Computed values

Q: What does r2SCAN+D3(BJ)-ATM give for KHfF5 (Immm, orthorhombic)?
A: The lowest optical-branch frequency at the BZ center (negative for an imaginary mode) is 22.40 cm⁻¹, the ⟨ε_∞⟩ is 1.857 and the directionally averaged long-wavelength refractive index is 1.363.

Q: What does HSE06 hybrid DFT give for MoRu2Si (P4/mmm)?
A: The density of states N(E) averaged over approximately E_F ± 0.2 eV is 0.354 states/eV per atom and the average band velocity magnitude at E_F is 8.064 10⁵ m/s.

Q: What does TASK give for CaPdO3 (Cmcm)?
A: The CBM effective mass is 1.13 m₀.

Q: What does r2SCAN meta-GGA give for CsHO (Cmc21)?
A: The calculated E_g^dir is 4.552 eV.

Q: What does DFT (PBEsol) give for LaYAuGe (Amm2, orthorhombic)?
A: The volume per atom is 25 Å³/atom.

Task: estimate the r2SCAN meta-GGA result for NbPt2Al (P4/mmm).
Answer: (ρλ)_ab 8.099 10⁻¹⁶ Ω m² and ρλ figure of merit for c-axis transport 13.99 10⁻¹⁶ Ω m²

Task: estimate the DFT (PBEsol) result for PbCdSnSe3 (P3m1, trigonal) (in the PbCdSnS3 lattice).
Answer: lowest optical-branch frequency at the BZ center (negative for an imaginary mode) 69.83 cm⁻¹

Q: What does DFT (PBEsol) give for Ba2InO3F (P4/nmm, tetragonal) (remark: without LO-TO splitting)?
A: The highest-frequency Γ mode without LO–TO splitting is 579 cm⁻¹.

Q: What does DFT-LDA give for ScAgIn (Pm, monoclinic)?
A: The density of states N(E) averaged over approximately E_F ± 0.4 eV is 0.719 states/eV per atom.

Q: What does DFT (PBEsol) give for Na2AgCl3 (Immm, orthorhombic) (+2% (001) biaxial strain)?
A: The calculated VBM–CBM gap is 2.4 eV.

Task: estimate the vdW-DF2 result for Ga2SiS (I-42d).
Answer: ΔH_f -0.4 eV per atom

Task: estimate the DFT (PBEsol) result for Y3GaN (Pm-3m, cubic).
Answer: density of states N(E) averaged over approximately E_F ± 0.4 eV 0.368 states/eV per atom

Q: What does DFT (PBEsol) give for CdZn4Se4Te (Imm2, orthorhombic)?
A: The VRH shear modulus G is 23.83 GPa, the E_VRH is 63.00 GPa, the ν_VRH is 0.322, the longitudinal wave speed c_L in a polycrystal is 4.044 km s⁻¹ and the shear sound speed (polycrystalline) is 2.073 km s⁻¹.

Task: estimate the DFT (PBEsol) result for Ti2Rh2Co3Ni (Fmmm, orthorhombic) (under uniaxial strain of +1.2% in the [001] direction).
Answer: density of states N(E) averaged over approximately E_F ± 0.2 eV 1.136 states/eV per atom, E_strain 1.332 meV atom⁻¹ and uniaxial normal stress (compression negative) 2.761 GPa

Task: estimate the r2SCAN meta-GGA result for Ca2HfZrSbP3 (Pm, monoclinic) (under an applied pressure of 2 GPa).
Answer: volume per atom 22 Å³/atom

Experimentally, BiFeO3 (R3c) has an ordered moment of 3.75 μB (R3c, for Fe).
Task: estimate the TM result for rhombohedral BiFeO3 (R3c).
Answer: largest local magnetic moment (spin contribution) 3.764 μB